PBE gives La₂Y₂SbBi₃ (space group #25) ((2,2) superlattice) a mean distance from Y to its 6 nearest neighbours of 3.195 Å.

PBE predicts that YGaSc₄N₆ (space group #13) ((2,2) superlattice) has a mean distance from Y to its 6 nearest neighbours of 2.351 Å and a mean distance from Ga to its 6 nearest neighbours of 2.272 Å.